Q: What does r2SCAN meta-GGA give for an O atom (bonded to 1 In and 2 Ga; 2.90 Å from the defect) at an O vacancy (charge +2; the missing O was bonded to 2 In and 1 Ga; nearest metals In at 2.2 Å, Ga at 2.3 Å, In at 2.4 Å, In at 3.3 Å and Ga at 3.6 Å) in low-density amorphous InGaZnO4 (5.53 g/cm³) (remark: not checked against measurements; a learned potential made the glass; without the cell's charged background, about 0.2 eV higher per unit of positive charge; with the core hole its sign may differ)?
A: The O 1s binding energy shift in the initial-state approximation, relative to the O mean in the pristine film is 0.55 eV and the initial-state contribution to the O 1s binding energy shift, referenced to the same atom with no defect present is 0.24 eV.